First-principles data

- Zn-O cleavage step in wet etching of In, Ga, Zn or Sn oxide (e.g. IGZO or ITO) with aqueous H$_{2}$SO$_{4}$ (cluster model Zn(OH)(H$_{2}$O)$_{2}$-OZn(OH)(H$_{2}$O)$_{2}$), 3 further explicit waters, etchant at 1 mol/L, its parts already together, a path on which the metal first binds the new group: ωB97M-V/C-PCM//B3LYP-D4 (remark: this method missed its lab check; the change with temperature is unreliable; the metal has fewer neighbors than in many solids, so may react far more easily than its film; the metal may hold too few waters; ωB97M-V's barriers on metals are below measured ones; forms with a further bridge, which can be much lower, were left out) log10 of the pseudo-first-order Eyring rate constant per bond in s⁻¹ at 80 °C and 1 mol/L preassociated etchant 7.4, log10 of the pseudo-first-order Eyring rate constant per bond in s⁻¹ at 160 °C and 1 mol/L preassociated etchant 8.3
- breaking of the Si-N bond by F⁻(aq) in silicon nitride modeled as the cluster Si(OH)$_{3}$-NH$_{2}$, 2 further explicit waters, etchant at 1 mol/L, associative path: DLPNO-CCSD(T)/CBS//B3LYP-D4 plus ωB97M-V/SMD solvation (remark: this method missed its lab check; the change with temperature is unreliable; ωB97M-V's Si-N barriers are far below those from measured etch rates) log10(k$_{Eyring}$/s⁻¹) per bond at 80 °C with 1 mol/L etchant 5.8
- the aqueous oxidation of the Si-Ge bond of Si(GeH3)(OH)2-GeH3 (a cluster model of SiGe) by Cl2, 3 further explicit waters, etchant at 1 mol/L, one-step oxidation: LC-ωPBE-D3(BJ)/SMD//B3LYP-D4 (remark: this method missed its lab check; the change with temperature is unreliable; ωB97M-V's barriers for Ge and SiGe are far above those from measured etch rates) log10(k$_{Eyring}$/s⁻¹) per bond at 80 °C with 1 mol/L etchant -2.2
- Si–O bond scission in Si(OSiH$_{3}$)$_{2}$(OH)-OSiH$_{3}$, a molecular model of SiO$_{2}$, via acidic hydrolysis with H$_{3}$O⁺ in water, 3 further explicit waters, etchant at 1 mol/L, associative path: LC-ωPBE-D3(BJ)/SMD//B3LYP-D4 (remark: this method missed its lab check; the change with temperature is unreliable; probably too high, as the hydronium must stay beside the bond) log10(k$_{Eyring}$/s⁻¹) per bond at 80 °C with 1 mol/L etchant -2.3, log10(k$_{Eyring}$/s⁻¹) per bond at 160 °C with 1 mol/L etchant -1.4
- the aqueous cleavage of the Si-N bond of SiF3-NHSiH3 (a cluster model of silicon nitride) by NH2OH (by its O), 3 further explicit waters, etchant at 1 mol/L, associative path: PBE0-D3(BJ)/SMD//B3LYP-D4 (remark: this method missed its lab check; the change with temperature is unreliable; another path, with a much lower barrier, may be taken instead; ωB97M-V's Si-N barriers are far below those from measured etch rates) log10(k$_{Eyring}$/s⁻¹) per bond at 80 °C with 1 mol/L etchant 6.6
- the aqueous cleavage of the Si-Ge bond of Si(GeH3)(OH)2-GeH3 (a cluster model of SiGe) by F⁻, 3 further explicit waters, etchant at 1 mol/L, associative path: DLPNO-CCSD(T)/CBS//B3LYP-D4 plus ωB97M-V/SMD solvation (remark: this method missed its lab check; the change with temperature is unreliable; ωB97M-V's barriers for Ge and SiGe are far above those from measured etch rates) log10(k$_{Eyring}$/s⁻¹) per bond at 80 °C with 1 mol/L etchant 3.8
- the aqueous cleavage of the Ge-Ge bond of GeH2(OH)-GeH3 (a cluster model of germanium) by OH⁻, 3 further explicit waters, etchant at 1 mol/L, associative path: PBE0-D3(BJ)/SMD//B3LYP-D4 (remark: this method missed its lab check; the change with temperature is unreliable; ωB97M-V's barriers for Ge and SiGe are far above those from measured etch rates) log10(k$_{Eyring}$/s⁻¹) per bond at 80 °C with 1 mol/L etchant 0.3
- cleavage of the Si–O bond in Si(OSiH$_{3}$)$_{2}$(CH$_{3}$)-OSiH$_{3}$, a molecular model of low-k organosilicate glass, by the H$_{2}$F$_{3}$⁻ ion in water, 3 further explicit waters, etchant at 1 mol/L, associative path: LC-ωPBE-D3(BJ)/SMD//B3LYP-D4 (remark: this method missed its lab check; the change with temperature is unreliable) log10(k$_{Eyring}$/s⁻¹) per bond at 80 °C with 1 mol/L etchant -0.5
- aqueous GeH$_{3}$-H + HF$_{2}$⁻ reaction (Ge-H bond broken), 3 further explicit waters, etchant at 1 mol/L, direct path with no adduct: DLPNO-CCSD(T)/CBS//B3LYP-D4 plus ωB97M-V/SMD solvation (remark: this method missed its lab check; the change with temperature is unreliable; ωB97M-V's barriers for Ge and SiGe are far above those from measured etch rates) log10(k$_{Eyring}$/s⁻¹) per bond at 80 °C with 1 mol/L etchant -9.7
- aqueous Si-O scission with F⁻ as the etching species (Si(OSiH$_{3}$)(OH)F-OSiH$_{3}$ cluster for SiO$_{2}$), 3 further explicit waters, etchant at 1 mol/L, associative path: DLPNO-CCSD(T)/CBS//B3LYP-D4 plus ωB97M-V/SMD solvation (remark: this method missed its lab check; the change with temperature is unreliable) log10(k$_{Eyring}$/s⁻¹) per bond at 80 °C with 1 mol/L etchant -0.2
- aqueous oxidation of the Si-Si bond of Si(SiH3)(CH3)(OH)-SiH3 (a cluster model of silicon with carbon) by HO2⁻, 3 further explicit waters, etchant at 1 mol/L, multistep oxidation: DLPNO-CCSD(T)/CBS//B3LYP-D4 plus ωB97M-V/SMD solvation (remark: this method missed its lab check; the change with temperature is unreliable) log10(k$_{Eyring}$/s⁻¹) per bond at 80 °C with 1 mol/L etchant 6.4
- HF-assisted H$_{2}$O$_{2}$ oxidation of the Si-Si bond of the Si model cluster Si(SiH$_{3}$)(OH)$_{2}$-SiH$_{3}$ in aqueous solution, 3 further explicit waters, etchant at 1 mol/L, its parts already together, multistep oxidation: LC-ωPBE-D3(BJ)/SMD//B3LYP-D4 (remark: this method missed its lab check; the change with temperature is unreliable) log10 of the pseudo-first-order Eyring rate constant per bond in s⁻¹ at 80 °C and 1 mol/L preassociated etchant -4.6
- aqueous-phase Si–Ge bond scission in the SiGe cluster model Si(GeH$_{3}$)(OH)$_{2}$-GeH$_{3}$ by HF in the presence of HCl, 3 further explicit waters, etchant at 1 mol/L, its parts already together, associative path: r²SCAN-D4/SMD//B3LYP-D4 (remark: this method missed its lab check; the change with temperature is unreliable; ωB97M-V's barriers for Ge and SiGe are far above those from measured etch rates) log10 of the pseudo-first-order Eyring rate constant per bond in s⁻¹ at 80 °C and 1 mol/L preassociated etchant 1.0
- Si–N bond cleavage in Si(NH$_{2}$)(OH)$_{2}$-NHSiH$_{3}$ (silicon nitride cluster model) via acid hydrolysis with aqueous H$_{3}$O⁺, 3 further explicit waters, etchant at 1 mol/L, associative path: PBE0-D3(BJ)/SMD//B3LYP-D4 (remark: this method missed its lab check; the change with temperature is unreliable; ωB97M-V's Si-N barriers are far below those from measured etch rates) log10(k$_{Eyring}$/s⁻¹) per bond at 80 °C with 1 mol/L etchant 9.1, log10(k$_{Eyring}$/s⁻¹) per bond at 160 °C with 1 mol/L etchant 8.8
- aqueous oxidation of the Si-Si bond of SiH2-SiH2 in the ring SiH2(SiH2)3 (a cluster model of amorphous silicon) by peracetic acid, 3 further explicit waters, etchant at 1 mol/L, multistep oxidation: ωB97M-V/C-PCM//B3LYP-D4 (remark: this method missed its lab check; the change with temperature is unreliable) log10(k$_{Eyring}$/s⁻¹) per bond at 80 °C with 1 mol/L etchant -4.2
- the aqueous cleavage of the Si-O bond of Si(OH)-O at a corner of the prism Si6O9, on the edge between its two triangles, whose other corners bear H (a cluster model of SiO2) by HF, 3 further explicit waters, etchant at 1 mol/L, associative path: r²SCAN-D4/SMD//B3LYP-D4 (remark: this method missed its lab check; the change with temperature is unreliable) log10(k$_{Eyring}$/s⁻¹) per bond at 80 °C with 1 mol/L etchant 2.5
- the aqueous cleavage of the Sn-O bond of Sn(CH3)(OH)2-OSn(OH)2CH3 (a cluster model of a tin-oxo resist) by OH⁻, 3 further explicit waters, etchant at 1 mol/L, hydrolysis: PBE0-D3(BJ)/SMD//B3LYP-D4 (remark: this method missed its lab check; the change with temperature is unreliable; rough, as its top isn't a saddle; the metal has fewer neighbors than in many solids, so may react far more easily than its film; the metal may hold too few waters; ωB97M-V's barriers on metals are below measured ones; forms with a further bridge, which can be much lower, were left out) log10(k$_{Eyring}$/s⁻¹) per bond at 80 °C with 1 mol/L etchant 8.9
- Si–Si bond scission in SiH$_{2}$(OH)-Si(SiH$_{3}$)$_{2}$GeH$_{3}$ (SiGe cluster model) by aqueous F⁻, 3 further explicit waters, etchant at 1 mol/L, associative path: r²SCAN-D4/SMD//B3LYP-D4 (remark: this method missed its lab check; the change with temperature is unreliable) log10(k$_{Eyring}$/s⁻¹) per bond at 80 °C with 1 mol/L etchant 6.3
- Si-O bond breaking by H2O, with assistance from NH$_{3}$, in the water-solvated Si(OSiH$_{3}$)(OH)$_{2}$-OSiH$_{3}$ cluster model of SiO$_{2}$, 3 further explicit waters, etchant at 1 mol/L, associative path: ωB97M-V/C-PCM//B3LYP-D4 (remark: this method missed its lab check; the change with temperature is unreliable) log10(k$_{Eyring}$/s⁻¹) per bond at 80 °C with 1 mol/L etchant 0.6
- the aqueous oxidation of the Si-Si bond of SiH2-SiH2 in the ring SiH2(SiH2)3 (a cluster model of amorphous silicon) by HO2⁻, 3 further explicit waters, etchant at 1 mol/L, multistep oxidation: r²SCAN-D4/SMD//B3LYP-D4 (remark: this method missed its lab check; the change with temperature is unreliable) log10(k$_{Eyring}$/s⁻¹) per bond at 80 °C with 1 mol/L etchant 8.0
- the aqueous cleavage of the Ga-O bond of Ga(OH)F(H2O)-OGa(OH)2(H2O) (a cluster model of Ga2O3) by HF with H3O⁺, 3 further explicit waters, etchant at 1 mol/L, its parts already together, a path on which the metal first binds the new group: PBE0-D3(BJ)/SMD//B3LYP-D4 (remark: this method missed its lab check; the change with temperature is unreliable; the metal has fewer neighbors than in many solids, so may react far more easily than its film; the metal may hold too few waters; ωB97M-V's barriers on metals are below measured ones; forms with a further bridge, which can be much lower, were left out) log10 of the pseudo-first-order Eyring rate constant per bond in s⁻¹ at 80 °C and 1 mol/L preassociated etchant 6.9
- dimer opening by OH⁻ in water at the Si-Si bond of SiH-Si (silicon cluster model: Si9 cage from Si(100), H-terminated), 3 further explicit waters, etchant at 1 mol/L, associative path: r²SCAN-D4/SMD//B3LYP-D4 (remark: this method missed its lab check; the change with temperature is unreliable) log10(k$_{Eyring}$/s⁻¹) per bond at 80 °C with 1 mol/L etchant 4.1
- scission of the Si-N bond of Si(NHSiH$_{3}$)$_{2}$F-NHSiH$_{3}$ (a Si3N4 model cluster) by HF$_{2}$⁻ in aqueous solution, 3 further explicit waters, etchant at 1 mol/L, associative path: r²SCAN-D4/SMD//B3LYP-D4 (remark: this method missed its lab check; the change with temperature is unreliable; ωB97M-V's Si-N barriers are far below those from measured etch rates) log10(k$_{Eyring}$/s⁻¹) per bond at 80 °C with 1 mol/L etchant 6.7
- the aqueous oxidation of the Ge-H bond of GeH(SiH3)F-H (a cluster model of SiGe) by peracetic acid, 3 further explicit waters, etchant at 1 mol/L, multistep oxidation: ωB97M-V/C-PCM//B3LYP-D4 (remark: this method missed its lab check; the change with temperature is unreliable; B3LYP-D4 and ωB97M-V disagree, so the saddle may be misplaced; probably too high, as this functional overestimates saddles with a long O-O bond; ωB97M-V's barriers for Ge and SiGe are far above those from measured etch rates) log10(k$_{Eyring}$/s⁻¹) per bond at 80 °C with 1 mol/L etchant -8.1
- aqueous SiH$_{2}$(SiH$_{3}$)–Cl + H2O reaction (Si–Cl cleavage, cluster model of Si following a halogen etch), 3 further explicit waters, in pure water, associative path: PBE0-D3(BJ)/SMD//B3LYP-D4 (remark: this method missed its lab check; the change with temperature is unreliable; rough, as its top isn't a saddle) lg(k/s⁻¹) per bond from Eyring theory in pure H2O at 80 °C 8.2, lg(k/s⁻¹) per bond from Eyring theory in pure H2O at 160 °C 7.9
- breaking of the Si-O bond in a cluster model of SiO$_{2}$, Si(OH)$_{2}$F-OSiH$_{3}$, on reaction with H$_{2}$F$_{3}$⁻ in the aqueous phase, 3 further explicit waters, etchant at 1 mol/L, associative path: LC-ωPBE-D3(BJ)/SMD//B3LYP-D4 (remark: this method missed its lab check; the change with temperature is unreliable) log10(k$_{Eyring}$/s⁻¹) per bond at 80 °C with 1 mol/L etchant 5.0
- the aqueous cleavage of the Si-Si bond of Si(OH)-Si across the dimer of a nine-atom cage cut from Si(100) and capped with H (a cluster model of silicon) by HF, 3 further explicit waters, etchant at 1 mol/L, associative path: r²SCAN-D4/SMD//B3LYP-D4 (remark: this method missed its lab check; the change with temperature is unreliable) log10(k$_{Eyring}$/s⁻¹) per bond at 80 °C with 1 mol/L etchant 2.7
- OH⁻-induced cleavage in water of the Si-Cl bond of Si(OSiH$_{3}$)$_{2}$(OH)-Cl (a model cluster for SiO$_{2}$ containing Cl residues), 3 further explicit waters, etchant at 1 mol/L, direct path with no adduct: r²SCAN-D4/SMD//B3LYP-D4 (remark: this method missed its lab check; the change with temperature is unreliable) log10(k$_{Eyring}$/s⁻¹) per bond at 80 °C with 1 mol/L etchant 5.6
- oxidative attack of H$_{2}$O$_{2}$ on the Ge–Si bond of the Ge(SiH$_{3}$)$_{3}$–SiH$_{3}$ cluster model of SiGe in water, 3 further explicit waters, etchant at 1 mol/L, one-step oxidation: r²SCAN-D4/SMD//B3LYP-D4 (remark: this method missed its lab check; the change with temperature is unreliable; ωB97M-V's barriers for Ge and SiGe are far above those from measured etch rates) log10(k$_{Eyring}$/s⁻¹) per bond at 80 °C with 1 mol/L etchant -2.6
- aqueous Si-O scission with the HF/H$_{3}$O⁺ pair as the etchant (Si(OSiH$_{3}$)$_{2}$(OCH$_{3}$)-OSiH$_{3}$ cluster for SiO$_{2}$), 3 further explicit waters, etchant at 1 mol/L, its parts already together, associative path: LC-ωPBE-D3(BJ)/SMD//B3LYP-D4 (remark: this method missed its lab check; the change with temperature is unreliable) log10 of the pseudo-first-order Eyring rate constant per bond in s⁻¹ at 80 °C and 1 mol/L preassociated etchant 1.3
- the aqueous cleavage of the Ge-Si bond of GeF3-SiH3 (a cluster model of SiGe) by HF, 3 further explicit waters, etchant at 1 mol/L, associative path: PBE0-D3(BJ)/SMD//B3LYP-D4 (remark: this method missed its lab check; the change with temperature is unreliable; ωB97M-V's barriers for Ge and SiGe are far above those from measured etch rates) log10(k$_{Eyring}$/s⁻¹) per bond at 80 °C with 1 mol/L etchant -15.3
- Si–H bond cleavage in the silicon cluster model SiH(SiH$_{3}$)$_{2}$-H by HF$_{2}$⁻ in aqueous solution, no further explicit waters, etchant at 1 mol/L, associative path: PBE0-D3(BJ)/SMD//B3LYP-D4 (remark: this method missed its lab check; the change with temperature is unreliable; with so few waters the separated reactants lie too high, so the etchant seems too reactive) log10(k$_{Eyring}$/s⁻¹) per bond at 80 °C with 1 mol/L etchant -0.4